Relaxed structures from a DFT study of the reaction Ta-N + H2 → Ta-H + H-N of one molecule with one Ta-N bond in amorphous Ta3N5

They can include metastable forms, forms that only their symmetry keeps from distorting, and reference structures, such as a clean host or a free molecule. Many lattices were held, and may come from another functional. Learned potentials proposed many of the starting structures, and made any amorphous part.

A cell of the film with the gas or its products, at a minimum along the reaction's path (2 H, 70 N and 42 Ta atoms), relaxed in r2SCAN+rVV10:
114
Lattice="11.496 -0.0152 -0.0199 -0.0121 10.8739 -0.235 -0.017 -0.2345 10.8884" pbc="T T T"
H 4.592 3.251 -0.07
N 4.508 7.428 -0.018
N 0.555 0.752 0.267
N 1.057 3.454 0.279
Ta 2.408 1.858 0.445
Ta 2.516 7.787 0.483
N 4.48 1.174 0.678
Ta 6.547 1.021 0.929
Ta 10.386 3.943 0.875
Ta 10.233 0.571 1.022
N 8.489 4.634 0.959
N 6.932 7.242 1.188
N 9.36 9.506 1.15
N 0.835 8.275 1.452
H 3.098 3.144 1.559
Ta 1.956 4.684 1.634
N 3.387 9.268 1.711
Ta 5.181 8.314 1.786
N 5.992 10.073 1.8
N 2.249 0.834 2.098
N 0.158 5.387 2.132
N 8.344 1.086 2.156
Ta 7.119 5.481 2.237
N 2.786 6.425 2.231
Ta 1.27 10.022 2.279
Ta 4.141 0.305 2.412
N 10.671 3.008 2.678
N 11.035 0.08 2.826
N 5.353 4.699 2.848
N 5.826 1.58 2.869
Ta 0.675 7.14 3.101
Ta 9.603 9.672 3.208
N 2.138 3.874 3.421
N 7.797 3.688 3.507
N 5.083 7.324 3.498
N 10.456 7.968 3.52
Ta 9.158 2.276 3.613
N 7.839 6.366 3.767
N 7.745 9.094 3.777
Ta 3.767 5.731 3.883
Ta 6.795 0.09 3.959
N 1.538 9.188 3.978
Ta 5.895 3.18 4.064
Ta 0.047 4.372 4.123
N 3.554 1.089 4.274
N 5.335 9.856 4.517
N 1.637 6.099 4.563
N 10.413 5.769 4.661
Ta 6.454 8.043 4.727
N 8.695 0.535 4.772
Ta 2.528 2.58 4.995
N 4.244 3.981 5.124
Ta 8.415 5.111 5.158
N 10.625 9.723 5.237
N 9.949 3.212 5.303
N 6.121 1.426 5.428
N 0.941 1.159 5.544
Ta 10.269 7.636 5.597
Ta 1.078 10.028 5.671
N 3.889 6.436 5.841
Ta 4.408 0.34 5.906
N 6.908 3.833 5.907
N 1.05 3.93 5.945
N 6.74 6.28 5.953
Ta 9.152 10.594 6.292
N 0.506 7.76 6.403
Ta 11.316 2.405 6.504
Ta 1.795 5.93 6.536
N 3.046 9.861 6.504
Ta 5.289 4.93 6.632
N 3.255 2.056 6.702
N 8.784 8.626 6.702
N 9.246 6.1 6.807
N 6.098 8.683 6.763
Ta 6.755 2.3 7.218
Ta 4.257 7.744 7.312
Ta 7.612 7.189 7.479
N 10.206 0.973 7.611
N 7.601 0.346 7.722
N 2.486 7.415 7.93
N 0.697 9.966 7.871
N 5.119 0.735 7.984
N 5.408 3.499 7.998
N 2.8 4.599 8.113
N 0.374 5.835 8.082
N 5.194 6.297 8.275
Ta 3.911 2.167 8.446
N 0.522 2.622 8.434
N 8.222 2.946 8.384
Ta 6.262 9.884 8.377
Ta 0.629 8.022 8.529
Ta 2.769 9.977 8.535
Ta 9.981 5.912 8.763
N 4.504 9.195 8.879
N 7.967 5.803 9.094
Ta 0.169 0.757 9.198
N 7.224 8.234 9.216
Ta 1.014 4.295 9.334
N 2.424 0.917 9.366
Ta 8.515 1.21 9.426
N 10.299 7.7 9.4
Ta 3.896 5.186 9.639
N 9.914 10.533 9.645
N 1.849 8.747 9.928
Ta 7.559 4.011 10.071
N 10.647 4.702 10.083
N 7.366 10.511 10.138
Ta 8.902 9.016 10.231
N 3.74 3.234 10.261
Ta 6.335 6.729 10.272
N 5.859 4.789 10.499
N 7.017 2.161 10.55
N 2.201 5.641 10.58
N 9.84 2.064 10.756

A cell of the film after the reaction (2 H, 70 N and 42 Ta atoms), relaxed in r2SCAN+rVV10:
114
Lattice="11.496 -0.0152 -0.0199 -0.0121 10.8739 -0.235 -0.017 -0.2345 10.8884" pbc="T T T"
N 9.843 2.285 -0.064
H 4.603 3.264 -0.069
N 4.506 7.421 -0.027
N 0.582 0.711 0.291
N 1.061 3.432 0.279
Ta 2.436 1.819 0.476
Ta 2.517 7.758 0.488
N 4.464 1.119 0.687
Ta 6.428 0.987 0.911
Ta 10.39 3.973 0.89
Ta 10.265 0.581 1.038
N 8.499 4.667 0.965
N 6.944 7.248 1.163
N 9.379 9.529 1.155
N 0.83 8.257 1.447
H 3.11 3.128 1.573
Ta 1.951 4.662 1.634
N 3.385 9.239 1.709
N 6.028 10.059 1.702
Ta 5.186 8.322 1.766
N 2.29 0.811 2.138
N 0.145 5.372 2.126
Ta 7.118 5.507 2.234
N 2.784 6.401 2.221
N 8.311 0.933 2.347
Ta 1.273 10.01 2.269
Ta 4.154 0.225 2.544
N 10.653 2.992 2.679
N 11.075 0.097 2.845
N 5.802 1.606 2.847
N 5.354 4.701 2.847
Ta 0.63 7.147 3.096
Ta 9.606 9.764 3.24
N 2.123 3.864 3.426
N 7.789 3.696 3.497
N 5.081 7.301 3.469
N 10.435 7.995 3.508
Ta 9.163 2.309 3.667
N 7.825 6.392 3.769
N 7.737 9.13 3.828
Ta 6.886 0.147 3.893
Ta 3.751 5.728 3.873
Ta 5.867 3.189 4.04
N 1.535 9.183 3.972
Ta 0.043 4.371 4.127
N 5.178 9.946 4.213
N 3.548 1.112 4.297
N 10.402 5.772 4.647
N 1.615 6.096 4.554
Ta 6.426 8.056 4.691
N 8.745 0.545 4.826
Ta 2.531 2.599 5.028
N 4.235 3.976 5.125
Ta 8.396 5.12 5.157
N 10.635 9.726 5.237
N 9.94 3.216 5.328
N 6.19 1.36 5.436
N 0.949 1.157 5.564
Ta 10.258 7.645 5.58
Ta 1.09 10.02 5.673
N 3.876 6.435 5.828
Ta 4.445 0.308 5.874
N 6.893 3.835 5.902
N 6.724 6.306 5.938
N 1.043 3.935 5.952
Ta 9.177 10.599 6.334
N 0.494 7.757 6.397
Ta 11.328 2.397 6.524
Ta 1.786 5.951 6.53
N 3.061 9.854 6.499
Ta 5.283 4.934 6.631
N 3.274 2.034 6.713
N 8.796 8.629 6.717
N 6.058 8.772 6.66
N 9.237 6.095 6.799
Ta 6.756 2.296 7.225
Ta 4.252 7.762 7.277
Ta 7.618 7.195 7.459
N 10.229 0.99 7.642
N 7.631 0.363 7.727
N 2.484 7.455 7.906
N 0.693 9.964 7.87
N 5.154 0.746 7.989
N 5.397 3.503 7.995
N 2.795 4.627 8.103
N 0.374 5.848 8.09
N 5.192 6.316 8.256
N 0.564 2.604 8.44
N 8.203 2.945 8.406
Ta 6.28 9.9 8.353
Ta 3.922 2.145 8.455
Ta 0.611 8.019 8.532
Ta 2.774 9.941 8.545
Ta 9.971 5.91 8.762
N 4.525 9.196 8.861
N 7.96 5.808 9.081
Ta 0.195 0.744 9.21
N 7.224 8.24 9.182
Ta 1.018 4.29 9.337
N 2.445 0.883 9.385
N 10.288 7.694 9.413
Ta 8.51 1.216 9.468
Ta 3.899 5.179 9.63
N 9.927 10.541 9.657
N 1.842 8.72 9.93
Ta 7.556 4.014 10.085
N 10.631 4.661 10.053
N 7.356 10.523 10.102
Ta 6.336 6.74 10.247
Ta 8.895 9.041 10.245
N 3.744 3.224 10.265
N 5.858 4.798 10.488
N 7.045 2.169 10.61
N 2.201 5.619 10.577

A cell of the film with the gas or its products, at a minimum along the reaction's path (2 H, 70 N and 42 Ta atoms), relaxed in r2SCAN+rVV10:
114
Lattice="11.496 -0.0152 -0.0199 -0.0121 10.8739 -0.235 -0.017 -0.2345 10.8884" pbc="T T T"
N 4.511 7.456 0.007
N 0.574 0.703 0.256
Ta 2.351 1.847 0.347
N 1.062 3.418 0.432
Ta 2.513 7.826 0.491
N 4.529 1.167 0.601
Ta 10.301 3.846 0.83
Ta 6.577 1.015 0.91
N 8.421 4.551 0.922
Ta 10.194 0.515 1.018
H 4.019 3.419 1.168
N 6.918 7.196 1.225
N 9.319 9.472 1.16
N 0.858 8.386 1.475
Ta 1.784 4.857 1.647
N 3.41 9.35 1.676
H 3.658 3.343 1.834
Ta 5.182 8.319 1.808
N 6.039 10.065 1.852
N 8.46 1.222 1.983
N 2.28 0.974 2.091
N 0.111 5.541 2.204
Ta 4.163 0.356 2.342
Ta 7.113 5.437 2.283
N 2.779 6.539 2.251
Ta 1.28 10.142 2.256
N 10.675 3.108 2.698
N 10.997 0.079 2.821
N 5.888 1.553 2.856
N 5.365 4.7 2.909
Ta 0.793 7.309 3.188
Ta 9.594 9.59 3.205
N 2.183 3.904 3.306
N 7.79 3.673 3.538
N 5.074 7.335 3.503
N 10.459 7.914 3.546
Ta 9.16 2.263 3.584
N 7.793 6.34 3.828
Ta 3.748 5.732 3.881
N 7.759 9.053 3.876
N 1.511 9.229 3.949
Ta 6.737 0.009 4.011
Ta 5.893 3.137 4.109
Ta 0.018 4.421 4.13
N 3.583 1.109 4.239
N 1.673 6.104 4.586
N 5.34 9.802 4.616
N 8.671 0.525 4.717
N 10.324 5.727 4.713
Ta 6.451 7.954 4.772
Ta 2.543 2.613 4.925
N 4.206 3.958 5.127
Ta 8.384 5.067 5.217
N 10.589 9.699 5.211
N 9.941 3.166 5.31
N 6.086 1.411 5.429
N 0.927 1.135 5.495
Ta 10.221 7.598 5.623
Ta 1.02 10.051 5.682
N 3.965 6.449 5.811
Ta 4.352 0.327 5.908
N 6.843 3.791 5.932
N 1.051 3.9 5.892
N 6.749 6.225 6.034
Ta 9.13 10.579 6.263
N 0.449 7.71 6.395
Ta 11.326 2.38 6.476
N 2.981 9.884 6.46
Ta 1.796 5.919 6.579
N 3.196 2.036 6.663
Ta 5.239 4.889 6.662
N 6.126 8.622 6.81
N 8.81 8.619 6.783
N 9.246 6.056 6.874
Ta 6.691 2.235 7.243
Ta 4.303 7.69 7.33
Ta 7.639 7.162 7.536
N 10.183 0.956 7.589
N 7.58 0.312 7.695
N 0.628 9.918 7.838
N 2.472 7.492 7.863
N 5.096 0.727 7.959
N 2.849 4.727 7.959
N 5.375 3.471 8.079
N 0.393 5.77 8.108
N 5.166 6.253 8.318
Ta 3.822 2.18 8.402
N 0.574 2.561 8.421
N 8.188 2.916 8.355
Ta 6.238 9.877 8.394
Ta 0.579 7.96 8.511
Ta 2.727 9.872 8.488
Ta 9.998 5.801 8.821
N 4.485 9.181 8.866
N 7.953 5.742 9.15
Ta 0.156 0.696 9.181
N 7.189 8.183 9.264
N 2.413 0.791 9.366
Ta 8.522 1.173 9.372
Ta 1.155 4.184 9.362
N 10.268 7.606 9.426
N 9.906 10.463 9.634
Ta 3.877 5.115 9.658
N 1.783 8.694 9.902
N 3.193 3.263 10.027
Ta 7.452 3.962 10.047
N 10.79 4.659 10.148
N 7.364 10.467 10.113
Ta 8.885 8.956 10.227
Ta 6.303 6.685 10.317
N 7.042 2.089 10.484
N 5.746 4.72 10.552
N 2.202 5.691 10.594
N 9.919 2.008 10.655

A cell of the film with the gas or its products, at a minimum along the reaction's path (2 H, 70 N and 42 Ta atoms), relaxed in r2SCAN+rVV10:
114
Lattice="11.496 -0.0152 -0.0199 -0.0121 10.8739 -0.235 -0.017 -0.2345 10.8884" pbc="T T T"
N 4.5 7.481 0.027
N 0.543 0.773 0.24
Ta 2.3 1.938 0.377
N 0.941 3.462 0.378
Ta 2.505 7.793 0.486
N 4.513 1.421 0.646
H 4.784 2.416 0.673
Ta 10.357 3.941 0.881
Ta 10.243 0.535 1.015
Ta 6.774 0.965 1.018
N 8.424 4.618 0.955
N 6.909 7.234 1.215
N 9.357 9.474 1.152
H 3.082 3.236 1.458
N 0.851 8.335 1.483
Ta 1.916 4.741 1.645
N 3.398 9.361 1.713
Ta 5.162 8.352 1.806
N 5.99 10.126 1.795
N 2.271 0.902 2.046
N 8.431 1.114 2.107
N 0.13 5.435 2.17
N 2.766 6.474 2.24
Ta 7.095 5.484 2.265
Ta 1.324 10.053 2.303
Ta 4.147 0.417 2.385
N 10.651 3.045 2.719
N 11.044 0.059 2.813
N 5.857 1.591 2.885
N 5.342 4.688 2.874
Ta 0.714 7.191 3.139
Ta 9.606 9.639 3.211
N 2.144 3.893 3.396
N 5.08 7.323 3.487
N 10.443 7.934 3.537
N 7.788 3.692 3.554
Ta 9.164 2.308 3.688
N 7.801 6.365 3.815
N 7.734 9.079 3.798
Ta 3.752 5.732 3.894
Ta 6.753 0.055 4.008
N 1.53 9.166 3.991
Ta 5.878 3.177 4.108
Ta 0.027 4.393 4.128
N 3.557 1.06 4.251
N 1.642 6.094 4.577
N 5.331 9.82 4.553
N 10.354 5.734 4.708
Ta 6.448 7.999 4.746
N 8.68 0.521 4.76
Ta 2.513 2.579 4.943
N 4.2 3.973 5.13
Ta 8.361 5.097 5.207
N 10.599 9.71 5.225
N 6.099 1.416 5.448
N 9.924 3.177 5.352
N 0.935 1.125 5.521
Ta 10.229 7.612 5.614
Ta 1.045 10.004 5.688
N 3.933 6.478 5.81
Ta 4.379 0.314 5.935
N 1.046 3.888 5.914
N 6.834 3.818 5.953
N 6.715 6.257 6.01
Ta 9.135 10.584 6.295
N 0.458 7.74 6.406
Ta 11.339 2.374 6.5
N 3.026 9.856 6.494
Ta 1.795 5.931 6.571
N 3.227 2.018 6.659
Ta 5.215 4.907 6.677
N 8.783 8.618 6.75
N 6.11 8.679 6.791
N 9.222 6.077 6.851
Ta 6.69 2.259 7.267
Ta 4.284 7.735 7.311
Ta 7.602 7.17 7.524
N 10.192 0.973 7.613
N 7.595 0.341 7.719
N 0.656 9.913 7.848
N 2.863 4.75 7.922
N 2.479 7.489 7.891
N 5.112 0.748 7.978
N 5.361 3.489 8.094
N 0.385 5.791 8.1
N 5.173 6.297 8.308
Ta 3.811 2.181 8.41
N 0.592 2.56 8.422
N 8.181 2.938 8.4
Ta 6.259 9.895 8.398
Ta 0.595 7.954 8.523
Ta 2.739 9.882 8.539
Ta 9.967 5.831 8.789
N 4.506 9.207 8.893
N 7.934 5.768 9.145
Ta 0.176 0.68 9.161
N 7.199 8.213 9.261
N 2.434 0.806 9.383
Ta 8.54 1.221 9.421
Ta 1.114 4.208 9.354
N 10.275 7.624 9.419
Ta 3.868 5.123 9.637
N 9.925 10.494 9.635
N 1.783 8.71 9.932
N 3.159 3.3 9.994
Ta 7.455 3.977 10.092
N 10.707 4.644 10.087
N 7.402 10.486 10.136
Ta 8.917 8.971 10.228
Ta 6.297 6.715 10.305
N 7.027 2.113 10.569
N 5.743 4.749 10.552
N 2.187 5.704 10.562
N 9.828 2.046 10.779

A cell of the film after the reaction (2 H, 70 N and 42 Ta atoms), relaxed in r2SCAN+rVV10:
114
Lattice="11.496 -0.0152 -0.0199 -0.0121 10.8739 -0.235 -0.017 -0.2345 10.8884" pbc="T T T"
N 9.835 2.269 -0.037
N 4.507 7.465 0.004
N 0.577 0.699 0.296
Ta 2.362 1.891 0.429
N 0.979 3.419 0.395
Ta 2.513 7.775 0.481
N 4.497 1.084 0.6
Ta 10.376 3.986 0.905
Ta 10.263 0.566 1.019
Ta 6.61 0.98 0.974
N 8.457 4.644 0.961
N 6.926 7.223 1.194
N 9.35 9.518 1.158
H 3.184 3.194 1.473
N 0.842 8.322 1.454
Ta 1.929 4.709 1.652
N 3.396 9.291 1.703
N 6.043 10.07 1.682
Ta 5.182 8.342 1.79
N 2.322 0.877 2.121
N 0.128 5.42 2.154
N 2.764 6.456 2.237
Ta 1.271 10.087 2.246
N 8.252 1.026 2.295
Ta 7.107 5.493 2.268
Ta 4.159 0.238 2.574
N 10.637 3.031 2.724
N 11.028 0.1 2.841
N 5.75 1.629 2.831
N 5.343 4.72 2.881
Ta 0.701 7.208 3.109
Ta 9.606 9.68 3.223
N 2.125 3.885 3.41
N 7.767 3.706 3.542
N 5.073 7.32 3.491
N 10.44 7.949 3.525
Ta 9.153 2.317 3.701
N 7.786 6.399 3.819
N 7.726 9.131 3.832
Ta 6.865 0.144 3.9
Ta 3.733 5.743 3.895
N 1.513 9.209 3.946
Ta 5.824 3.19 4.064
Ta 0.016 4.395 4.131
N 5.146 9.985 4.164
N 3.524 1.117 4.305
N 1.623 6.108 4.568
N 10.329 5.736 4.686
Ta 6.448 7.998 4.701
N 8.744 0.523 4.797
Ta 2.508 2.622 5.01
N 4.189 3.981 5.132
Ta 8.352 5.095 5.204
N 10.621 9.703 5.228
N 6.194 1.355 5.439
N 9.896 3.19 5.369
N 0.926 1.151 5.545
Ta 10.234 7.614 5.601
Ta 1.063 10.028 5.661
N 3.915 6.473 5.811
Ta 4.426 0.307 5.88
N 6.813 3.823 5.936
N 1.018 3.92 5.938
N 6.715 6.284 5.999
Ta 9.173 10.589 6.319
N 0.454 7.731 6.408
Ta 11.322 2.385 6.525
N 3.046 9.868 6.464
Ta 1.793 5.966 6.568
N 3.249 2.014 6.698
Ta 5.219 4.914 6.677
N 8.789 8.617 6.743
N 6.057 8.784 6.653
N 9.231 6.062 6.854
Ta 6.713 2.269 7.262
Ta 4.292 7.751 7.281
Ta 7.628 7.166 7.506
N 10.215 0.993 7.649
N 7.638 0.364 7.71
N 0.653 9.932 7.839
N 2.852 4.792 7.943
N 2.487 7.552 7.863
N 5.169 0.764 7.999
N 5.364 3.504 8.086
N 0.405 5.82 8.131
N 5.188 6.32 8.287
Ta 6.296 9.91 8.334
Ta 3.854 2.16 8.435
N 0.626 2.543 8.435
N 8.184 2.947 8.4
Ta 0.582 7.964 8.529
Ta 2.746 9.86 8.506
Ta 9.981 5.833 8.799
N 4.535 9.241 8.868
N 7.95 5.78 9.14
Ta 0.21 0.673 9.186
N 7.208 8.226 9.214
N 2.464 0.775 9.418
Ta 8.547 1.226 9.445
Ta 1.142 4.196 9.358
N 10.267 7.634 9.432
Ta 3.883 5.107 9.644
N 9.94 10.508 9.645
N 1.793 8.696 9.923
N 3.191 3.283 10.011
Ta 7.478 3.991 10.097
N 10.712 4.595 10.061
N 7.394 10.518 10.103
Ta 8.902 9.007 10.235
Ta 6.306 6.726 10.28
N 5.773 4.761 10.537
N 7.063 2.131 10.584
N 2.201 5.671 10.579
H 4.394 0.052 10.834

A cell of the film after the reaction (2 H, 70 N and 42 Ta atoms), relaxed in r2SCAN+rVV10:
114
Lattice="11.4739 -0.0054 -0.1285 -0.0057 10.9407 -0.2157 -0.1286 -0.2214 11.2567" pbc="T T T"
Ta 4.016 4.271 -0.065
Ta 6.934 5.03 0.1
N 3.823 7.43 0.21
H 3.936 8.471 0.219
N 10.647 3.205 0.521
Ta 2.276 1.611 0.567
Ta 10.958 8.611 0.588
N 10.068 10.381 0.576
H 2.267 9.488 0.822
N 6.574 0.538 0.919
N 9.874 7.02 0.904
N 5.776 8.808 0.897
N 7.519 3.344 1.033
N 2.597 3.454 1.042
N 7.07 6.706 1.026
Ta 10.676 1.312 1.206
Ta 10.975 5.058 1.176
N 4.958 5.053 1.45
N 1.302 5.894 1.425
N 3.576 0.517 1.542
Ta 2.258 7.596 1.536
Ta 5.307 10.491 1.735
N 0.953 0.977 2.107
Ta 5.281 7.147 2.242
N 0.737 8.829 2.371
Ta 2.143 10.418 2.438
N 3.686 8.951 2.541
N 9.485 1.603 2.747
N 9.491 4.924 2.734
Ta 8.401 6.812 2.665
Ta 8.391 3.191 2.821
N 0.403 4.09 2.836
Ta 2.287 4.646 2.785
N 3.367 6.494 2.977
Ta 5.39 4.088 3.231
N 6.647 5.821 3.371
N 7.703 8.424 3.37
N 6.602 2.578 3.55
N 3.665 3.298 3.534
N 5.827 10.612 3.614
N 10.157 7.476 3.875
Ta 10.834 4.263 4.343
N 5.329 7.739 4.301
Ta 3.38 8.294 4.395
Ta 0.083 8.716 4.359
N 2.116 10.171 4.402
N 10.491 10.392 4.514
Ta 10.057 1.384 4.732
N 9.035 3.29 4.835
N 1.959 4.656 4.796
Ta 6.77 9.217 4.872
Ta 5.961 1.324 4.963
N 1.668 7.481 4.956
N 0.134 2.459 5.074
N 5.12 4.629 5.11
Ta 6.184 6.245 5.446
N 8.136 5.89 5.479
N 4.081 1.605 5.603
Ta 3.488 3.694 5.678
N 11.041 5.479 5.836
Ta 9.671 6.962 5.861
N 8.538 8.74 6.05
N 4.047 9.306 5.971
N 7.092 0.088 6.073
Ta 3.083 0.079 6.191
Ta 1.659 5.988 6.179
N 6.849 2.531 6.34
N 11.217 8.488 6.294
Ta 9.948 10.106 6.474
Ta 7.941 4.026 6.624
N 9.832 1.22 6.695
N 3.537 5.803 6.742
N 6.224 8.088 6.71
Ta 0.404 2.296 7.083
N 1.513 0.75 7.209
N 1.671 3.795 7.186
N 6.468 5.251 7.317
Ta 7.808 1.252 7.646
N 4.334 3.303 7.803
Ta 4.682 8.955 7.858
N 9.649 7.009 7.953
Ta 7.712 8.515 8.059
N 11.216 10.278 8.138
N 3.829 -0.053 8.22
N 8.614 3.117 8.157
Ta 4.767 5.184 8.189
N 8.611 10.299 8.201
N 1.064 6.445 8.256
Ta 0.035 8.258 8.391
N 11.286 2.874 8.706
N 1.987 8.946 8.804
Ta 4.537 1.734 8.92
N 4.294 7.342 8.881
N 6.456 1.206 9.042
Ta 1.024 4.582 8.96
Ta 1.685 -0.025 9.08
N 6.122 9.219 9.149
Ta 2.422 7.151 9.734
N 7.618 7.293 9.698
N 2.692 5.001 9.832
Ta 10.056 10.587 9.795
Ta 9.784 3.318 9.894
Ta 9.379 6.511 9.852
N 10.295 8.499 9.879
N 2.787 1.533 9.97
N 5.448 5.442 10.109
N 8.402 4.764 10.248
N 10.958 5.054 10.172
Ta 5.814 7.586 10.422
N 9.036 1.33 10.481
N 0.491 0.432 10.701
N 5.166 2.691 10.709
Ta 6.976 1.609 11.009
N 1.026 7.656 10.995

A cell of the film with the gas or its products, at a minimum along the reaction's path (2 H, 70 N and 42 Ta atoms), relaxed in r2SCAN+rVV10:
114
Lattice="11.1977 0.3115 -0.0733 0.3127 11.1717 0.2316 -0.0742 0.232 11.2453" pbc="T T T"
Ta 9.127 6.092 0.162
N 5.807 2.727 0.33
Ta 3.932 8.32 0.316
H 1.922 9.346 0.321
N 0.714 2.801 0.515
H 2.353 9.935 0.535
Ta 3.282 5.069 0.621
N 7.204 5.256 0.608
Ta 7.893 0.306 0.839
N 10.937 7.206 0.973
N 6.798 10.165 1.025
N 1.602 0.575 1.158
Ta 11.413 11.294 1.162
N 8.217 7.563 1.307
N 9.786 1.437 1.544
N 3.765 6.668 1.546
Ta 10.395 3.564 1.817
Ta 9.718 8.686 1.814
Ta 2.288 2.386 1.91
N 3.742 3.734 1.909
Ta 5.126 10.496 2.079
N 4.036 1.116 2.231
Ta 5.49 2.593 2.203
N 9.458 5.282 2.248
N 0.528 9.28 2.184
N 3.68 9.104 2.301
N 7.196 1.428 2.354
N 0.911 4.174 2.616
Ta 7.503 5.932 2.696
N 6.389 4.276 2.891
N 9.102 10.342 2.937
Ta 0.304 6.035 3.029
Ta 1.992 9.146 3.413
Ta 8.98 1.206 3.458
N 6.209 7.324 3.465
N 10.31 2.747 3.614
Ta 4.198 6.809 3.619
N 9.906 7.731 3.597
N 1.9 7.134 3.735
N 2.165 2.149 3.833
N 5.459 10.437 4.059
Ta 3.632 0.865 4.318
N 5.208 2.226 4.616
N 4.065 5.215 4.551
Ta 9.681 9.461 4.612
N 2.438 10.659 4.622
Ta 0.624 3.32 4.697
Ta 6.765 3.715 4.736
N 7.958 5.358 4.671
N 8.088 2.286 4.891
N 0.23 5.438 4.862
Ta 6.116 8.835 4.857
N 0.497 8.94 5.083
N 4.256 8.069 5.176
N 10.226 11.44 5.23
N 8.078 9.241 5.633
Ta 9.609 5.754 5.725
Ta 1.241 7.202 5.893
Ta 0.942 10.685 5.998
N 0.498 1.586 6.078
N 1.983 3.768 6.11
N 10.209 4.003 6.137
N 3.4 1.061 6.335
Ta 9.469 2.169 6.304
N 5.706 4.1 6.412
Ta 3.601 4.785 6.39
Ta 5.031 2.035 6.701
N 10.742 7.315 6.75
N 6.449 0.682 6.833
N 5.875 9.015 6.88
N 2.771 6.399 6.977
N 2.217 8.77 7.014
Ta 4.237 7.966 7.245
Ta 1.975 2.219 7.329
N 8.524 6.134 7.369
Ta 7.388 10.067 7.428
N 8.099 3.134 7.492
Ta 6.882 5.093 7.632
N 8.941 0.637 7.759
N 3.708 3.322 7.931
N 0.502 10.536 7.903
N 5.568 6.485 8.122
Ta 9.614 7.451 8.391
Ta 7.451 1.663 8.527
N 8.799 9.229 8.706
N 2.401 0.43 8.83
N 4.085 9.31 8.766
Ta 2 9.438 8.767
N 5.389 1.63 8.887
N 0.818 2.757 8.952
N 11.324 8.777 9.241
Ta 10.312 10.598 9.178
N 6.712 4.268 9.384
N 6.584 10.25 9.382
Ta 4.681 10.981 9.549
N 10.438 6.242 9.736
Ta 4.52 3.207 9.836
N 7.983 7.162 9.909
Ta 0.115 4.071 10.227
Ta 6.044 6.362 10.239
Ta 1.549 1.42 10.293
N 2.48 7.975 10.329
N 4.451 5.198 10.442
N 7.914 1.693 10.48
N 11.426 11.655 10.467
Ta 0.729 7.12 10.642
Ta 7.531 9.114 10.636
N 1.556 5.318 10.738
N 3.132 2.511 10.858
Ta 7.475 3.647 10.979
N 5.682 8.064 11.012
N 9.451 4.254 11.135
N 9.277 10.144 11.363
N 4.301 10.561 11.364

A cell of the film after the reaction (2 H, 70 N and 42 Ta atoms), relaxed in r2SCAN+rVV10:
114
Lattice="11.1977 0.3115 -0.0733 0.3127 11.1717 0.2316 -0.0742 0.232 11.2453" pbc="T T T"
Ta 9.151 6.055 0.157
N 9.415 9.989 0.226
N 5.803 2.716 0.343
Ta 3.997 8.315 0.333
N 0.719 2.691 0.538
Ta 3.304 5.073 0.647
N 7.216 5.24 0.602
Ta 7.786 0.334 0.871
N 10.913 7.149 1.003
N 6.79 10.101 1.024
Ta 11.081 11.213 0.973
N 1.523 0.415 1.105
N 8.217 7.562 1.27
H 2.51 10.821 1.426
N 9.715 1.414 1.554
N 3.857 6.657 1.56
Ta 10.391 3.541 1.837
Ta 2.278 2.31 1.868
N 3.707 3.688 1.897
Ta 9.728 8.616 1.899
N 0.53 9.261 2.031
Ta 5.147 10.476 2.099
N 4.007 1.074 2.185
Ta 5.455 2.593 2.228
N 9.446 5.251 2.257
N 3.656 9.132 2.261
N 7.162 1.399 2.405
N 0.9 4.151 2.619
Ta 7.505 5.926 2.685
N 6.388 4.274 2.872
N 9.109 10.311 2.993
Ta 0.327 5.986 3.055
Ta 1.921 9.11 3.336
Ta 8.987 1.175 3.503
N 6.236 7.329 3.492
N 10.328 2.69 3.597
Ta 4.218 6.807 3.633
N 9.881 7.695 3.644
N 1.918 7.119 3.701
N 2.139 2.104 3.789
N 5.462 10.427 4.065
Ta 3.6 0.841 4.304
N 5.215 2.234 4.554
N 4.118 5.223 4.57
N 2.433 10.619 4.555
Ta 0.631 3.299 4.731
Ta 6.77 3.7 4.722
N 7.969 5.339 4.679
Ta 9.679 9.464 4.67
N 8.105 2.272 4.921
N 0.263 5.431 4.891
Ta 6.122 8.832 4.886
N 0.512 8.937 5.021
N 4.25 8.083 5.172
N 10.245 11.413 5.266
Ta 9.618 5.762 5.72
N 8.075 9.227 5.676
Ta 1.259 7.242 5.925
Ta 1.02 10.627 6.004
N 0.518 1.559 6.087
N 2.052 3.735 6.051
N 10.213 3.985 6.097
N 3.419 1.058 6.268
Ta 9.495 2.136 6.329
N 5.735 4.063 6.409
Ta 3.625 4.777 6.405
Ta 5.039 2.019 6.662
N 6.409 0.646 6.827
N 10.759 7.362 6.758
N 5.876 8.987 6.908
N 2.789 6.401 6.996
N 2.199 8.832 7.004
Ta 4.184 7.996 7.214
Ta 1.983 2.203 7.371
N 8.576 6.115 7.381
N 8.149 3.104 7.529
Ta 7.392 10.05 7.465
Ta 6.921 5.07 7.618
N 8.861 0.554 7.703
N 3.717 3.317 7.934
N 0.503 10.541 7.928
N 5.6 6.452 8.108
Ta 9.649 7.443 8.433
Ta 7.436 1.636 8.526
N 2.472 0.472 8.656
N 8.804 9.216 8.778
N 4.079 9.292 8.788
N 5.386 1.631 8.871
N 0.856 2.739 8.948
Ta 2.046 9.515 8.881
Ta 10.317 10.641 9.158
N 11.318 8.798 9.32
N 6.738 4.268 9.377
N 6.596 10.242 9.41
Ta 4.717 10.988 9.541
N 10.479 6.208 9.749
Ta 4.491 3.16 9.86
N 8.015 7.127 9.904
N 10.772 0.866 10.15
Ta 6.044 6.325 10.185
Ta 1.536 1.188 10.27
Ta 0.178 4.006 10.257
N 7.835 1.661 10.482
N 4.451 5.167 10.451
N 2.445 8.074 10.467
Ta 7.564 9.07 10.643
H 1.792 10.445 10.601
Ta 0.728 7.124 10.691
N 3.089 2.384 10.805
N 1.578 5.315 10.779
N 5.717 8.048 10.941
Ta 7.479 3.645 10.978
N 9.472 4.217 11.13
N 4.277 10.575 11.348
